Calculated properties

LiGd2SiB3O10 in P2_1 | r2SCAN meta-GGA | density 5.51 g/cm³ | energy above competing phases 2 meV/atom | cohesive energy 6.66 eV/atom